Computed values

TaSiC2 in P63mc by PET-OMat-S (machine-learned potential) (remark: without LO-TO splitting) → highest optical phonon frequency at Γ 722 cm⁻¹
CdZn2S2Se in P3m1, (11-20) surface, 3.9 Å film by r2SCAN → ionization potential 6.26 eV